| formula | symmetry | case | theory | remark | result |
|---|---|---|---|---|---|
| C8Ta5Zr3 | C2/m, No. 12 | neutral V_Ta center (site 3 of 3), 48-atom supercell | HISS | - | density of states within about 0.4 eV of the Fermi level 0.191 states/eV per atom |
| Rh2AgSi | P4/mmm | Al substituting for Si, 1 in 8 | HISS | - | density of states within about 0.4 eV of the Fermi level 0.325 states/eV per atom |
| AgGa2PtSr | Cmme, No. 67 | Li_Ag center, substitution level 1/6 | r2SCAN | - | density of states within about 0.4 eV of the Fermi level 0.507 states/eV per atom |
| YPd9In2 | P4/mmm | - | r2SCAN+SOC | - | density of states within about 0.4 eV of the Fermi level 0.649 states/eV per atom |
| MoTa3 | P4/nmm, No. 129 | neutral V_Mo center, 32-atom supercell | PBEsol | - | density of states within about 0.4 eV of the Fermi level 1.027 states/eV per atom |
| GeIr4Sb3Sr2 | P-4m2, No. 115 | neutral Ge_Ir center (site 3 of 3), 30-atom supercell | HSE06 | - | density of states within about 0.4 eV of the Fermi level 0.377 states/eV per atom |
| CaYPt4Sn2 | P-6m2 | - | r2SCAN | - | density of states within about 0.4 eV of the Fermi level 0.462 states/eV per atom |
| S3Se3Sn4Te2 | Pm, No. 6 | As_S center (site 3 of 3), substitution level 1/6 | r2SCAN+D3(BJ) | - | density of states within about 0.4 eV of the Fermi level 0.204 states/eV per atom |
| Mo2Nb2Si10Ta | Fmmm, No. 69 | neutral V_Si center (next to 2 Mo, 5 Si and 3 Ta), 45-atom supercell | r2SCAN | - | density of states within about 0.4 eV of the Fermi level 0.329 states/eV per atom |
| HfN5Zr4 | I4/mmm, No. 139 | Nb_Zr center (site 2 of 2), doped with 25% niobium | HSE06 | doubtful: the average over energy may be far from the value at the Fermi level itself, and can even change the other way | density of states within about 0.4 eV of the Fermi level 0.258 states/eV per atom |
| OSeU | P4/nmm, No. 129 | - | r2SCAN | doubtful | density of states within about 0.4 eV of the Fermi level 0.721 states/eV per atom; spin polarisation near the Fermi level 96.90 % |
| B2Fe6Si | Immm, No. 71 | Os_Fe center (10-fold site), substitution level 1/24 | SOGGA | - | density of states within about 0.4 eV of the Fermi level 0.909 states/eV per atom; spin polarisation near the Fermi level -30.95 %; net spin moment of the cell 40.04 μB; largest spin moment on one atom 2.139 μB |
| Fe2Sn13 | P-1, No. 2 | - | HSE06 | - | density of states within about 0.4 eV of the Fermi level 0.350 states/eV per atom |
| Al3CuNiPt | P3m1, No. 156 | neutral Cu_Pt center, 36-atom supercell | r2SCAN | - | density of states within about 0.4 eV of the Fermi level 0.253 states/eV per atom |
| As3Ga4N | Amm2, No. 38 | - | r2SCAN | - | density of states within about 0.4 eV of the Fermi level 0.113 states/eV per atom |
| As3In4N | Amm2, No. 38 | neutral V_As center (site 2 of 2), 32-atom supercell | HSE06 | - | density of states within about 0.4 eV of the Fermi level 0.081 states/eV per atom |
| HfSeTa | P4/nmm, No. 129 | W_Ta center, substitution level 1/8 | HSE06+D3(BJ) | - | density of states within about 0.4 eV of the Fermi level 0.369 states/eV per atom |
| Fe4Ir7Ni | P-3m1 | Zn substituting for Fe (site 2 of 2), 25% Zn | OFR2 | doubtful | density of states within about 0.4 eV of the Fermi level 0.958 states/eV per atom; spin polarisation near the Fermi level 4.83 %; net spin moment of the cell 7.339 μB; largest spin moment on one atom 2.596 μB |
| Mo3NbTa4 | Pmmm, No. 47 | neutral V_Nb center, 32-atom supercell | LDA | - | density of states within about 0.4 eV of the Fermi level 0.944 states/eV per atom |
| Ca3IrSn3 | P-1, No. 2 | - | LDA | - | density of states within about 0.4 eV of the Fermi level 0.451 states/eV per atom |
| Bi2Pd | Pa-3, No. 205 | Sn_Bi center, substitution level 1/16 | rev-vdW-DF2 | - | density of states within about 0.4 eV of the Fermi level 0.478 states/eV per atom |
| CaLaN4 | C2, No. 5 | Cd_Ca center, substitution level 1/4 | PBEsol | - | density of states within about 0.4 eV of the Fermi level 0.478 states/eV per atom |
| GeSi11Sn2 | P1, No. 1 | Ga_Sn center (next to 2 Si and 2 Sn), substitution level 1/4 | r2SCAN | - | density of states within about 0.4 eV of the Fermi level 0.040 states/eV per atom |
| WC-type TeZr | - | Ti_Zr center, substitution level 1/18 | SG4 | - | density of states within about 0.4 eV of the Fermi level 0.300 states/eV per atom |
| Fe2Si | P-62m, No. 189 | - | PBEsol | - | density of states within about 0.4 eV of the Fermi level 0.801 states/eV per atom; spin polarisation near the Fermi level -47.14 %; largest spin moment on one atom 2.153 μB |
| NbS3Se5W3 | Pm, No. 6 | neutral V_Se center (site 4 of 5), 24-atom supercell | LAK | doubtful: the average over energy may be far from the value at the Fermi level itself, and can even change the other way | density of states within about 0.4 eV of the Fermi level 0.168 states/eV per atom |
| PdRh2 | P-3m1, No. 164 | - | HSE06 | - | density of states within about 0.4 eV of the Fermi level 1.075 states/eV per atom |
| TaSn3S7Se | P3m1 | neutral Se-on-S antisite (site 7 of 7), 36-atom cell | rVV10 | - | density of states within about 0.4 eV of the Fermi level 0.234 states/eV per atom |
| purple plague (Al2Au) | Fm-3m, No. 225 | Ag_Al center, substitution level 1/32 | SG4 | doubtful | density of states within about 0.4 eV of the Fermi level 0.339 states/eV per atom |
| MgLa2Ni4Sb3 | P-4m2 | neutral Sb vacancy (4-fold site), 30-atom cell | r2SCAN+rVV10 | - | density of states within about 0.4 eV of the Fermi level 0.694 states/eV per atom |
| Ga4Y3Zn2 | C2/m, No. 12 | - | TASK | - | density of states within about 0.4 eV of the Fermi level 0.381 states/eV per atom |
| FePd6In | P4/mmm | Zn substituting for In, 1 in 4 | r2SCAN | - | density of states within about 0.4 eV of the Fermi level 0.673 states/eV per atom; spin polarisation near the Fermi level -17.18 %; net spin moment of the cell 18.45 μB; largest spin moment on one atom 3.586 μB |